DFT results

At the PET-OMat-S (machine-learned potential) level, TaTiN2 (space group Cmc2_1, no. 36) (remark: without LO-TO splitting) shows a maximum zone-center phonon frequency (no LO-TO splitting) of 605 cm^-1.